First-principles data

| compound | space group | system | expt. | theory | result |
|---|---|---|---|---|---|
| Ga2C2ON4 | P1 | - | - | r2SCAN+rVV10 | density 3.05 g cm⁻³; energy above the convex hull of competing phases 93 meV/atom; energy of cohesion 5.36 eV/atom; electronic DOS g(EF) 0.01 per eV per atom |
| VO | Pbcm | - | VO (rock-salt, Fm-3m): density 5.55 g/cm³ (298 K, highly defective lattice with vacancies, pyknometry) | r2SCAN+U | density 5.57 g cm⁻³; energy above the convex hull of competing phases 363 meV/atom |
| Au2CSe | P1 | - | - | r2SCAN+rVV10 | density 10.25 g cm⁻³; energy above the convex hull of competing phases 80 meV/atom; energy of cohesion 4.47 eV/atom; electronic DOS g(EF) 0.12 per eV per atom |
| YPdRuO5 | Pnma | - | - | r2SCAN | density 6.08 g cm⁻³; energy above the convex hull of competing phases 146 meV/atom; energy of cohesion 5.32 eV/atom |
| BiAg2GeO5 | P-1 | - | - | r2SCAN+rVV10 | density 7.32 g cm⁻³; energy above the convex hull of competing phases 80 meV/atom; energy of cohesion 4.04 eV/atom |
| CuCrTiO4 | C2/m | - | - | r2SCAN+U | density 4.17 g cm⁻³; energy above the convex hull of competing phases 79 meV/atom |
| Bi2PdLa | P4/nmm | - | - | r2SCAN+rVV10 | density 10.17 g cm⁻³; energy of cohesion 4.26 eV/atom; electronic DOS g(EF) 0.674 per eV per atom |
| TaSc2MgS6 | P-1 | - | - | r2SCAN+rVV10 | density 4.00 g cm⁻³; energy above the convex hull of competing phases 35 meV/atom; energy of cohesion 5.48 eV/atom; electronic DOS g(EF) 0.08 per eV per atom |
| Sr2LaO3 | P-3m1 | - | - | r2SCAN | density 5.11 g cm⁻³; energy above the convex hull of competing phases 51 meV/atom; energy of cohesion 5.65 eV/atom; electronic DOS g(EF) 0.09 per eV per atom |
| Ga3Cr2Si | Cmmm | - | - | r2SCAN | density 5.84 g cm⁻³; energy above the convex hull of competing phases 121 meV/atom; energy of cohesion 3.39 eV/atom; electronic DOS g(EF) 0.08 per eV per atom |
| Mg3GeO5 | Cmcm | - | - | r2SCAN | density 4.33 g cm⁻³; energy above the convex hull of competing phases 137 meV/atom; energy of cohesion 5.10 eV/atom |
| CoSrO2F | Imma | - | - | r2SCAN+U | density 5.49 g cm⁻³; electronic DOS g(EF) 0.056 per eV per atom |
| MoZr3N6 | P21/m | - | - | r2SCAN | density 5.96 g cm⁻³; energy above the convex hull of competing phases 70 meV/atom; energy of cohesion 6.47 eV/atom |
| V3Cu4 | I4/mmm | - | - | r2SCAN | density 7.73 g cm⁻³; energy of cohesion 4.20 eV/atom; electronic DOS g(EF) 0.511 per eV per atom |
| ZrNi3O5 | P4/mmm | - | - | r2SCAN+U | density 6.58 g cm⁻³; energy above the convex hull of competing phases 372 meV/atom; electronic DOS g(EF) 0.40 per eV per atom |
| ZnMg2P2 | P3m1 | - | - | r2SCAN | density 3.21 g cm⁻³; energy above the convex hull of competing phases 14 meV/atom; energy of cohesion 2.98 eV/atom |
| AlGe2N3 | Pca21 | - | - | r2SCAN+rVV10 | density 4.73 g cm⁻³; energy above the convex hull of competing phases 78 meV/atom; energy of cohesion 4.99 eV/atom |
| AlSbO4 | P2/c | non-spin-polarized | - | r2SCAN+rVV10 | density 5.93 g cm⁻³; energy of cohesion 5.37 eV/atom |
| WNi2O6 | P3 | - | - | r2SCAN+U | density 5.58 g cm⁻³; energy above the convex hull of competing phases 72 meV/atom |
| Mo5N4 | Pmmn | - | - | r2SCAN | density 9.20 g cm⁻³; energy above the convex hull of competing phases 29 meV/atom; energy of cohesion 5.71 eV/atom; electronic DOS g(EF) 0.37 per eV per atom |
| W4Ta2Hf | R-3m | - | - | r2SCAN | density 16.91 g cm⁻³; energy above the convex hull of competing phases 102 meV/atom; energy of cohesion 7.77 eV/atom; electronic DOS g(EF) 0.42 per eV per atom |
| MnY4N5 | Cmcm | - | - | r2SCAN | density 5.86 g cm⁻³; energy above the convex hull of competing phases 231 meV/atom; energy of cohesion 5.82 eV/atom |
| Rb2CdOF2 | Immm | - | - | r2SCAN | density 4.64 g cm⁻³; energy above the convex hull of competing phases 190 meV/atom; energy of cohesion 3.32 eV/atom |
| NaRuAlH6 | F-43m | - | - | r2SCAN | density 3.21 g cm⁻³; energy above the convex hull of competing phases 215 meV/atom; energy of cohesion 2.84 eV/atom |
| Y2Ca3Sb4 | Pnma | - | - | r2SCAN | density 4.84 g cm⁻³; energy above the convex hull of competing phases 36 meV/atom; energy of cohesion 4.02 eV/atom |
| Al3C2 | P-3 | - | - | r2SCAN | density 2.88 g cm⁻³; energy above the convex hull of competing phases 30 meV/atom; energy of cohesion 5.38 eV/atom; electronic DOS g(EF) 0.07 per eV per atom |
| SnAlFe2 | P6/mmm | - | - | r2SCAN | density 6.46 g cm⁻³; energy above the convex hull of competing phases 145 meV/atom; energy of cohesion 4.07 eV/atom; electronic DOS g(EF) 0.26 per eV per atom |
| Nb5Te8 | P2/m | - | - | r2SCAN+rVV10 | density 7.43 g cm⁻³; energy of cohesion 4.67 eV/atom; electronic DOS g(EF) 0.426 per eV per atom |
| RaNaP | P-62m | - | - | r2SCAN | density 5.08 g cm⁻³; energy above the convex hull of competing phases -57 meV/atom; energy of cohesion 2.84 eV/atom |
| Ni3CuNaO8 | R-3m | non-spin-polarized | - | r2SCAN+U | density 4.16 g cm⁻³; electronic DOS g(EF) 0.40 per eV per atom |
| SrCoMoN3 | C2/m | - | - | r2SCAN | density 5.71 g cm⁻³; energy above the convex hull of competing phases 156 meV/atom; energy of cohesion 4.93 eV/atom; electronic DOS g(EF) 0.14 per eV per atom |
| MoGaTe2 | F-43m | - | - | r2SCAN+rVV10 | density 5.01 g cm⁻³; energy above the convex hull of competing phases 258 meV/atom; energy of cohesion 3.60 eV/atom; electronic DOS g(EF) 0.80 per eV per atom |